trigonal CsScMo2O8 (P-3m1, trigonal), barium replacing cesium, at the chemical potential limit most favorable to the defect by r2SCAN with HSE06 band edges (remark: further charges may be stable) → E_form (EF at midgap) -0.11 eV
alpha-quartz GeO2 (P3121, trigonal), antimony replacing germanium, at the chemical potential limit most favorable to the defect by r2SCAN with HSE06 band edges → E_form (EF at midgap) 0.89 eV
rhombohedral ZnInGaO4 (R3m, rhombohedral), hafnium replacing indium, at the chemical potential limit most favorable to the defect by r2SCAN with HSE06 band edges (remark: further charges may be stable) → E_form (EF at midgap) -0.80 eV
DyNbO4 (I41/a), Cl on O's site, in the growth that favours it most by r2SCAN with HSE06 band edges → E_form (EF at midgap) 0.99 eV